Computed values

Task: estimate the HSE12s result for an InPt4Sc3(10-10) slab (R-3m) (6.6 Å thin film).
Answer: work function 3.60 eV

Q: What does HSE06 give for an AuBa(100) slab (Pnma) (4.1 Å thin film)?
A: The work function is 2.05 eV.

Q: What does optB88-vdW give for an Ag2Ba4Pt(110) slab (C2/m) (4.5 Å thin film)?
A: The work function is 2.51 eV.

Task: estimate the PBEsol result for the (100) surface of Ti3Ge2 (P4/mbm) (6.7 Å film).
Answer: work function 4.00 eV